Calculated properties

At the HSE06 level, a regular O atom (as a self-trapping site) near the interface of amorphous HfO2 on amorphous InGaZn4O7 (site in the amorphous HfO₂ film, 3.7 Å off interface 1, CN = 2 (Hf)) (remark: one site in one model; a metastable level; this method missed its lab check) shows a (+1/0) charge transition level above the VBM of amorphous HfO₂ of 0.91 eV and an E_CBM(a-HfO₂) − ε(+1/0) of 4.64 eV.